Crystal & Case & Method & Remark & Result \\
\hline
tellurium impurity at the CSL Σ5 (310)[001] symmetric tilt boundary in fcc copper & one solute atom per 0.81 nm² & r2SCAN & only its sign was checked against measurements & Rice-Wang strengthening energy per solute atom (positive = strengthening, negative = embrittling), solute in its most stable site on either fracture surface -2.29 eV; change in ideal work of separation per area, solute in its most stable free-surface site on either side -0.45 J/m² \\
Re-doped Σ5 (001) twist grain boundary in bcc Mo & one solute atom per 0.99 nm² & RPBE & only its sign in r2SCAN was checked against measurements & Rice-Wang embrittlement energy per solute atom, signed negative for embrittlers and positive for cohesion enhancers, solute not redistributed after cleavage 0.40 eV \\
hydrogen incorporated interstitially at the coincidence phase boundary between (111)-oriented CoSi$_2$ and (111)-oriented cubic (3C) SiC with each terminated by Si & one solute atom per 1.10 nm², matched at 9:13 surface cells, rotated by 13.9°, SiC strained by 1.5% and 1.5% & PBEsol & the same calculation in r2SCAN missed its lab check; an idealized interface, with no sites tried inside the SiC & Rice-Wang ΔW$_{sep}$ per solute, solute retained on the cleaved CoSi$_2$ surface (< 0 embrittling) -0.50 eV \\
Ni substituting for Al at the Σ3 (111)[1$\bar{1}$0] symmetric tilt grain boundary in RhAl with the CsCl structure & one solute atom per 0.61 nm² & RPBE & not checked against measurements; the fracture surfaces are metastable & Rice-Wang embrittlement energy per solute atom, signed negative for embrittlers and positive for cohesion enhancers, solute not redistributed after cleavage 0.58 eV \\
interstitial F at the Σ11 (113)[1$\bar{1}$0] STGB in CaF2-type NiSi$_2$ & one solute atom per 0.72 nm² & r2SCAN & not checked against measurements & Rice-Wang embrittlement energy per solute atom, signed negative for embrittlers and positive for cohesion enhancers, solute not redistributed after cleavage -1.07 eV; change in work of separation per unit area (solute left in its as-cleaved position) -0.24 J/m²; interstitial free-surface segregation energy relative to bulk NiSi$_2$, solute left where the cleavage places it (negative when bound) -3.41 eV \\
As substituting for Si at the coincidence interface of tetragonal WSi2(110) with Si-terminated 3C-SiC(111) & one solute atom per 0.71 nm², matched at 4:9 surface cells, rotated by 0.2°, SiC strained by -1.7% and -2.5% & PBEsol & the same calculation in r2SCAN missed its lab check; an idealized interface, with no sites tried inside the SiC & Rice-Wang ΔW$_{sep}$ per solute, solute retained on the cleaved WSi$_2$ surface (< 0 embrittling) 0.25 eV \\
Sb replacing Si at the commensurate interface of B20 CoSi(001) with O-terminated α-quartz SiO$_2$(0001) & one solute atom per 1.54 nm², matched at 8:7 surface cells, rotated by 0°, SiO2 strained by 2.9% and 1.8% & r2SCAN & this method missed its lab check; an idealized interface, with no sites tried inside the SiO2; the partner has distorted; the host has moments that may be an artifact; the interface was relaxed in a higher electronic state; the conductor would break within itself first; the fracture surfaces are metastable; the bare oxygen-rich face may have a lower form & Rice-Wang ΔW$_{sep}$ per solute, solute retained on the cleaved CoSi surface (< 0 embrittling) -1.52 eV; solute-induced change in the work of separation per unit area, with the solute left on the CoSi fracture surface -0.16 J/m² \\
Zn solute atom at a CSL interface of Cu(111) and Ru(0001) & one solute atom per 0.72 nm², matched at 13:12 surface cells, rotated by 16.1°, Ru strained by -2.7% and -2.7% & r2SCAN & this method missed its lab check; an idealized interface, with no sites tried inside the Ru; the conductor would break within itself first & Rice-Wang embrittlement energy per solute atom, signed negative for embrittlers and positive for cohesion enhancers, solute ending up on the Cu fracture surface -0.10 eV; segregation-induced change in ideal work of fracture per unit area, solute ending up on the Cu fracture surface -0.02 J/m² \\
fluorine solute at the Σ5 (310)[001] coincidence-site-lattice symmetric tilt boundary in bcc tungsten & one solute atom per 0.79 nm² & r2SCAN & only its sign was checked against measurements & Rice-Wang strengthening energy per solute atom (positive = strengthening, negative = embrittling), solute in its most stable site on either fracture surface -4.26 eV; change in ideal work of separation per area, solute in its most stable free-surface site on either side -0.86 J/m² \\
S substituting for Al at the Σ5 (310)[001] symmetric tilt grain boundary in NiAl with the CsCl structure & one solute atom per 0.78 nm² & r2SCAN & not checked against measurements; a lower, rearranged form isn't counted; the host has moments that may be an artifact & Rice-Wang embrittlement energy per solute atom, signed negative for embrittlers and positive for cohesion enhancers, solute not redistributed after cleavage -1.16 eV; change in work of separation per unit area (solute left in its as-cleaved position) -0.24 J/m²; surface binding energy of the solute with respect to a substitutional site in bulk NiAl, solute left in place on cleavage, negative for binding -2.83 eV \\
interstitial O atom at the coincidence interface formed by the Al$_3$Sc(111) and Ti(0001) surfaces & one solute atom per 0.87 nm², matched at 1:4 surface cells, rotated by 0°, Ti strained by -1.6% and -1.6% & PBEsol & the same calculation in r2SCAN missed its lab check; an idealized interface, with no sites tried inside the Ti; the conductor would break within itself first & Rice-Wang ΔW$_{sep}$ per solute, solute retained on the cleaved Al$_3$Sc surface (< 0 embrittling) 0.02 eV \\
interfacial Ni in the Mo(110)/Ti-TiN(111) coincidence interface (Ti-terminated TiN) & one solute atom per 0.98 nm², matched at 14:13 surface cells, rotated by 0.8°, TiN strained by 0.2% and -2.7% & PBEsol & the same calculation in r2SCAN missed its lab check; an idealized interface, with no sites tried inside the TiN & Rice-Wang ΔW$_{sep}$ per solute, solute retained on the cleaved TiN surface (< 0 embrittling) -0.08 eV \\
P on the Si site at the Σ11 (113)[1$\bar{1}$0] symmetric tilt grain boundary in fluorite CoSi$_2$ & one solute atom per 0.94 nm² & RPBE & not checked against measurements; the fracture surfaces are metastable & Rice-Wang strengthening energy per solute atom (positive = strengthening, negative = embrittling), solute in its most stable site on either fracture surface -0.63 eV \\
interstitial N at the coincidence interface of RhAl(110) with O-terminated α-quartz SiO$_2$(0001) & one solute atom per 1.25 nm², matched at 10:6 surface cells, rotated by 0°, SiO2 strained by 0.9% and -1.1% & RPBE & the same calculation in r2SCAN missed its lab check; an idealized interface, with no sites tried inside the SiO2; the partner has distorted; the conductor would break within itself first; the fracture surfaces are metastable; the bare oxygen-rich face may have a lower form & Rice-Wang ΔW$_{sep}$ per solute, solute retained on the cleaved RhAl surface (< 0 embrittling) -0.23 eV \\
P at the Rh(111)/TiN(111) coincidence interface with Ti-terminated TiN & one solute atom per 1.00 nm², matched at 16:13 surface cells, rotated by 13.9°, TiN strained by -0.4% and -0.4% & RPBE & the same calculation in r2SCAN missed its lab check; an idealized interface, with no sites tried inside the TiN; the conductor would break within itself first & Rice-Wang ΔW$_{sep}$ per solute, solute retained on the cleaved TiN surface (< 0 embrittling) -1.26 eV \\
F solute at the Σ7(21$\bar{3}$0)[0001] STGB in hcp Ru & one solute atom per 0.61 nm² & r2SCAN & only its sign was checked against measurements; the host has moments that may be an artifact & Rice-Wang strengthening energy per solute atom (positive = strengthening, negative = embrittling), solute in its most stable site on either fracture surface -3.66 eV; change in ideal work of separation per area, solute in its most stable free-surface site on either side -0.96 J/m² \\